DFT results

At the MACE-MPA-0 (machine-learned potential) level, V3C2N (space group Immm, orthorhombic) (under biaxial strain of +0.5% in the (001) plane) shows a volume per atom of 9.0 Å³ per atom.